r²SCAN run on rhombohedral Sc4Hf3NbN8 (R-3m, rhombohedral) finished: field gradient Vzz (Hf) = -2.25 ×10²¹ V/m², field gradient's asymmetry (Hf) = 0.67, quadrupole coupling size (Hf) = 183 MHz, highest NQR line (Hf) = 37.3 MHz, field gradient Vzz (Nb) = -0.81 ×10²¹ V/m², field gradient's asymmetry (Nb) = 0.00
r²SCAN run on HfGa2Ge (I4/mmm) finished: states at the Fermi level = 0.57 per eV per atom